Simulation summary

Pca2_1 ZrO2 (011) slab in vacuum (16 cation layers), polar c axis, bare surfaces, positive and negative faces defined by the polarization before relaxation
functional: r2SCAN+rVV10
remark: not checked against measurements; the film left that phase as it relaxed, and what it became depends on the search
mean QTAIM charge of the cations in cation plane 13 from the surface at the positive end of the polarization: 2.67 e
mean QTAIM charge of the cations in cation plane 14 from the surface at the positive end of the polarization: 2.66 e
mean QTAIM charge of the cations in cation plane 15 from the surface at the positive end of the polarization: 2.64 e
mean QTAIM charge of the cations in cation plane 16 from the surface at the positive end of the polarization: 2.62 e